Q: What does hybrid DFT (HSE06) give for Zn2Cd4S5Se in P1?
A: The bulk modulus is 62 GPa.